Within MACE-MPA-0 (machine-learned potential), TiNbCo6 (P-6m2) is found to have a bulk modulus K of 205 GPa.
Within revPBE, HgZnS2 (P3m1) is found to have a formation energy from the elements of -0.5 eV/atom.
A sheet of In5GaSe6 was studied in TPSS (remark: doubtful), where its ionization energy equals 6.0 eV.
RbV3P5O19 (P1) was studied in PBE+U, where its formation energy from the elements equals -2.7 eV/atom.